Computed values

Calculations on an In atom (bonded to 6 O at 2.06 to 2.24 Å) in amorphous InGaZnO4 of low density (5.24 g/cm³) (defect-free, quenched sample 6) with r2SCAN (remark: such values missed their lab check, which had only other elements; a learned potential made the glass) yield a C_Q(¹¹⁵In) of -75 MHz and a η$_{Q}$ of 0.77.
Calculations on an In atom (with a share of the trapped electrons; neighbours O at 2.06, 2.20, 2.32, 2.38 and 2.46 Å; nearest metal In at 2.96 Å; 2.99 Å from the defect) at interstitial H (charge -1; as a hydroxyl; nearest metals In at 2.4 Å, In at 2.5 Å, Ga at 2.8 Å, In at 2.9 Å and In at 3.0 Å) in amorphous In-Ga oxide (In:Ga = 1:1) with HSE06 on r²SCAN geometries (remark: such values missed their lab check, which had only other elements; a learned potential made the glass; it may ionize in a larger cell; metals trap two of the electrons, and in HSE06 such forms are almost never as stable as charge +1; includes a lasting rearrangement of the glass) yield a C_Q(¹¹⁵In) of -367 MHz and a η$_{Q}$ of 0.57.
Calculations on an In atom (bonded to 6 O; 2.24 Å from the defect) at interstitial H (charge -1; as a hydroxyl; nearest metals In at 2.2 Å, Zn at 2.4 Å, Zn at 2.5 Å, In at 2.5 Å and In at 2.9 Å) in a-InGaZnO (In:Ga:Zn = 5:1:6) with LAK on r²SCAN geometries (remark: such values missed their lab check, which had only other elements; a learned potential made the glass; metals trap two of the electrons, and in HSE06 such forms are almost never as stable as charge +1; includes a lasting rearrangement of the glass) yield a C_Q(¹¹⁵In) of 149 MHz.
With r2SCAN, we obtain for an In atom (bonded to 5 O; 3.50 Å from the defect) at an O vacancy holding one H (charge +1; as H on metal; the missing O was bonded to 2 In and 2 Zn; nearest metals Zn at 2.0 Å, In at 2.2 Å, In at 2.2 Å, Zn at 2.5 Å and Zn at 3.5 Å) in amorphous In-Ga-Zn oxide (In:Ga:Zn = 2:1:1) (remark: such values missed their lab check, which had only other elements; a learned potential made the glass) a C_Q(¹¹⁵In) of -157 MHz and a η$_{Q}$ of 0.80.